Calculated properties

Calculations on MnZnSnCuSe4 in C2, monoclinic with PBEsol+DMFT yield a maximum long-time d-shell magnetic moment in the paramagnetic phase of 4.312 μB and a largest equal-time local magnetic moment of any d shell of 4.371 μB.
With DFT (PBEsol), we obtain for AuMn2N(11-20) in R-3m, rhombohedral (7.2 Å thick) a DOS within ~0.2 eV of EF of 0.644 states/eV per atom, a spin polarisation in the vicinity of the Fermi level of -16.14 % and a largest local magnetic moment (spin contribution) of 2.615 μB.
With r2SCAN meta-GGA, we obtain for Sr_Ca in Cu4YCa2Ge4 in C2/m, monoclinic (1/6 substitution) a lattice parameter a of 7.923 Å, a length of lattice vector b of 13.93 Å, a unit-cell edge length c of 4.260 Å, an average nearest-neighbor distance at the 12-coordinate dopant site of 3.092 Å and a volumetric strain based on volume per atom of 1.323 %.
With DFT (PBEsol), we obtain for neutral V_O (site 3 of 4) in AgScP2O7 in C2, monoclinic (supercell size: 33 atoms, reference: pure elements) a formation energy of 4.22 eV.